Calculated properties

Within r2SCAN meta-GGA, a neutral scandium monovacancy (site 2 of 3) in orthorhombic InSc2N3 (space group Pmmm, orthorhombic) (48-atom cell) (remark: doubtful: the moment doesn't fit the electron count, so bands are partly filled on this k-mesh) is found to have a total magnetic moment per cell of 2.268 μB and a maximum local spin moment of 0.372 μB.

Bismuth at the mercury position in rhombohedral HgK2GeI6 (space group R3, rhombohedral) (1 in 4) was studied in r2SCAN meta-GGA, where its total magnetic moment per cell equals 1 μB and its maximum local spin moment equals 0.401 μB.

Within DFT (PBEsol), oxygen at the hydrogen position in trigonal MnLiCs2H6 (space group P-3m1, trigonal) (8.33% O) is found to have a total magnetic moment per cell of 5 μB and a maximum local spin moment of 2.499 μB.

Within r2SCAN meta-GGA, a neutral hydrogen monovacancy in tetragonal BaLiOH (space group P4/nmm, tetragonal) (32-atom cell) is found to have a total magnetic moment per cell of 1 μB and a maximum local spin moment of 0.016 μB.

Within r2SCAN meta-GGA, manganese at the gallium position (site 3 of 4) in monoclinic Ga4InN5 (space group Cm, monoclinic) (1 in 12) is found to have a total magnetic moment per cell of 4 μB and a maximum local spin moment of 3.333 μB.

Within r2SCAN+rVV10, a neutral Ga-on-Cr antisite in Zn2Cr3GaSe8 (space group R-3m) (28-atom cell) (remark: not the ground state) is found to have a total magnetic moment per cell of 15 μB and a maximum local spin moment of 3.013 μB.

Within DFT (PBEsol), a neutral Cl interstitial in K3YCl6 (space group R-3) (30-atom cell) is found to have a total magnetic moment per cell of 1 μB and a maximum local spin moment of 0.384 μB.

Within r2SCAN+rVV10, a neutral In vacancy (site 1 of 2) in In3GaN4 (space group P-4m2) (32-atom cell) is found to have a total magnetic moment per cell of 3 μB and a maximum local spin moment of 0.720 μB.